r2SCAN run on La2 Mg3 Os1 in P4/mmm finished: average volume per atom = 26 Å³ per atom
HSE06 run on Cs3(NO2)2(N3) in Imm2 finished: average volume per atom = 26 Å³ per atom
r2SCAN+rVV10 run on B1 F1 O1 in Pc, non-spin-polarized finished: average volume per atom = 12 Å³ per atom
r2SCAN run on Y2Pt3Si in Pmmn finished: average volume per atom = 20 Å³ per atom
HSE06 run on Lu1 O7 Rb1 Ta2 in I-4m2 finished: average volume per atom = 14 Å³ per atom
r2SCAN+rVV10 run on ordered In0.5Al0.5P in Pna21 finished: average volume per atom = 23 Å³ per atom
PBEsol run on Hg8 Mn1 O1 in C2/m finished: average volume per atom = 21 Å³ per atom
r2SCAN+rVV10 run on Br4 Cu1 Ga1 in P-42c finished: average volume per atom = 28 Å³ per atom